{"compound": "CaBaSi", "space_group": "Pnma", "method": "G0W0 with spin-orbit coupling", "calculated band gap [eV]": 0.73}
{"compound": "Al2K2Sb2O7", "space_group": "P-3m1", "method": "HSE06", "calculated band gap [eV]": 4.52}
{"compound": "Pb5Bi3", "space_group": "I4/mcm", "method": "HSE06 with spin-orbit coupling", "calculated band gap [eV]": 0.00}
{"compound": "Bi4TiBa4", "space_group": "P-43n", "method": "HSE06", "calculated band gap [eV]": 1.36}
{"compound": "Sn2CdBeP4", "space_group": "I-4", "method": "DD-RSH-CAM with spin-orbit coupling", "calculated band gap [eV]": 1.59}
{"compound": "Al2Mg2Te2Se3", "space_group": "P-3m1", "method": "HSE06", "calculated band gap [eV]": 2.58}
{"compound": "sinhalite (AlMgBO4)", "method": "GW (G₀W₀@r²SCAN)", "calculated band gap [eV]": 10.07}
{"compound": "GaLa2Te", "space_group": "R-3m", "method": "r²SCAN+rVV10", "calculated band gap [eV]": 0.00}
{"compound": "Ta2Sr2O7", "space_group": "Cmcm", "method": "HSE06", "calculated band gap [eV]": 4.46, "experiment": "band gap = 4.6 eV (powder)"}
{"compound": "Al2SrTe4", "space_group": "P4/nbm", "method": "r²SCAN+rVV10", "calculated band gap [eV]": 1.85}
{"compound": "Ba2Pb(AsO4)2", "space_group": "R-3m", "method": "HSE06 with spin-orbit coupling", "calculated band gap [eV]": 4.89}
{"compound": "ScMgCsSe3", "space_group": "Cmcm", "method": "HSE06", "calculated band gap [eV]": 2.79}